1. AlIn₄N₄Sb [No. 160], +2% equibiaxial strain in (0001), other strain components zero: DFT-LDA density of states within about 0.2 eV of the Fermi energy 0.164 states/eV per atom
2. Cu₃Mo₅Ni₂ [No. 8], at 10 gigapascals: r2SCAN meta-GGA density of states within about 0.2 eV of the Fermi energy 0.719 states/eV per atom
3. HfSSe₂TeZr [No. 6], -2.25% equibiaxial strain in (100), other strain components zero: SCAN+rVV10 density of states within about 0.2 eV of the Fermi energy 0.114 states/eV per atom
4. Ag₂Al₆MoNi [No. 38]: MS-PBEl density of states within about 0.2 eV of the Fermi energy 0.298 states/eV per atom
5. Co₃MnNi₃Pt [No. 38]: GGA-PBEsol density of states within about 0.2 eV of the Fermi energy 1.217 states/eV per atom, spin polarisation of the electronic states near the Fermi level -32.88 %, highest spin moment of any atom 3.022 μ_B
6. Be₂Hf [No. 191], under uniaxial strain of +0.75% in the [112̄0] direction: GGA-PBEsol density of states within about 0.2 eV of the Fermi energy 0.547 states/eV per atom, average vF 4.823 10⁵ m/s, elastic strain energy 0.482 meV atom⁻¹, uniaxial stress σ (positive in tension) 1.708 GPa
7. BSiTi₃ [No. 63], at 2 gigapascals: DFT-LDA density of states within about 0.2 eV of the Fermi energy 0.735 states/eV per atom
8. CoNb₂Os₃ [No. 166]: GGA-PBEsol density of states within about 0.2 eV of the Fermi energy 0.993 states/eV per atom
9. Au₄Ti [No. 87], biaxial ε∥ = +2%, (001) plane: r2SCAN meta-GGA (remark: doubtful: the average over energy may be far from the value at the Fermi level itself, and can even change the other way) density of states within about 0.2 eV of the Fermi energy 0.527 states/eV per atom
10. AuGaSTe [No. 160]: TM density of states within about 0.2 eV of the Fermi energy 0.223 states/eV per atom, average vF 3.549 10⁵ m/s
11. Pb5Sn3 [P4/mmm]: HSEsol (remark: doubtful) density of states within about 0.2 eV of the Fermi energy 0.362 states/eV per atom
12. C₂In₄SSn [No. 187]: DFT-LDA density of states within about 0.2 eV of the Fermi energy 0.239 states/eV per atom
13. Ga₃IrZr₂ [No. 166]: HSE06 hybrid DFT density of states within about 0.2 eV of the Fermi energy 0.380 states/eV per atom
14. NbS₂ (niobium(IV) sulfide) [No. 166]: optB88-vdW density of states within about 0.2 eV of the Fermi energy 0.646 states/eV per atom, average vF 4.113 10⁵ m/s
15. GePu [No. 62], biaxial ε∥ = +1.5%, (100) plane: HSE12 density of states within about 0.2 eV of the Fermi energy 0.282 states/eV per atom, spin polarisation of the electronic states near the Fermi level 6.39 %, highest spin moment of any atom 5.018 μ_B
16. hexagonal niobium diboride, +6.75% shear, axes [11̄00] and [112̄0]: mBEEF density of states within about 0.2 eV of the Fermi energy 0.329 states/eV per atom, average vF 8.413 10⁵ m/s, elastic strain energy 33.77 meV atom⁻¹, shear stress 17.51 GPa
17. CoNi₃Pt₄ [No. 139]: r2SCAN meta-GGA density of states within about 0.2 eV of the Fermi energy 0.975 states/eV per atom, spin polarisation of the electronic states near the Fermi level -61.95 %, highest spin moment of any atom 2.205 μ_B
18. CuPt₃Si₆ [No. 166]: GGA-PBEsol density of states within about 0.2 eV of the Fermi energy 0.217 states/eV per atom
19. BaCu₃O₄ [No. 65], under uniaxial strain of +1.5% in the [001] direction: DFT-LDA density of states within about 0.2 eV of the Fermi energy 0.401 states/eV per atom
20. Co₂NiPt [No. 51]: r2SCAN meta-GGA density of states within about 0.2 eV of the Fermi energy 0.794 states/eV per atom, spin polarisation of the electronic states near the Fermi level -61.78 %, highest spin moment of any atom 1.973 μ_B
21. CrWTiHf2N5 [Imm2]: r2SCAN meta-GGA density of states within about 0.2 eV of the Fermi energy 0.379 states/eV per atom, spin polarisation of the electronic states near the Fermi level -15.94 %, highest spin moment of any atom 2.587 μ_B
22. Al₂Mg₃Pd₄ [No. 164], fixed Mg₃Pd₄Hg₂ cell: r²SCAN-L (remark: doubtful) density of states within about 0.2 eV of the Fermi energy 0.384 states/eV per atom
23. Au₄In [No. 87]: AM05 density of states within about 0.2 eV of the Fermi energy 0.297 states/eV per atom
24. CsLaNaO₆Ru [No. 216]: revTPSS density of states within about 0.2 eV of the Fermi energy 0.519 states/eV per atom
25. PSc₂Se [No. 59]: TPSS density of states within about 0.2 eV of the Fermi energy 0.333 states/eV per atom
26. PPb [No. 166]: rev-vdW-DF2 density of states within about 0.2 eV of the Fermi energy 0.351 states/eV per atom, average vF 6.115 10⁵ m/s
27. MoSe₃Sr [No. 221]: r2SCAN meta-GGA density of states within about 0.2 eV of the Fermi energy 0.682 states/eV per atom
28. AuCrZr₂ [No. 123]: HSE06 hybrid DFT density of states within about 0.2 eV of the Fermi energy 0.517 states/eV per atom, average vF 5.717 10⁵ m/s
29. NiRu [No. 221]: DFT-LDA density of states within about 0.2 eV of the Fermi energy 1.101 states/eV per atom, average vF 4.353 10⁵ m/s
30. CFeGaZr₂ [No. 123]: vdW-DF2 (remark: not the ground state) density of states within about 0.2 eV of the Fermi energy 0.637 states/eV per atom, spin polarisation of the electronic states near the Fermi level 8.10 %, highest spin moment of any atom 1.845 μ_B
31. Co₄CuTi [No. 216], fixed TiCo₄Pt cell: GGA-PBEsol (remark: doubtful) density of states within about 0.2 eV of the Fermi energy 1.342 states/eV per atom, spin polarisation of the electronic states near the Fermi level -64.74 %, shear modulus (VRH average) 73.50 GPa, Young's modulus E in the Hill approximation 191.1 GPa, stiffness matrix element C11 239.1 GPa, stiffness matrix element C12 119.6 GPa
32. BiHgSn [No. 107]: mBEEF (remark: doubtful: it relaxed to a cell whose proportions differ from the given one's by over 8%) density of states within about 0.2 eV of the Fermi energy 0.488 states/eV per atom, average vF 9.979 10⁵ m/s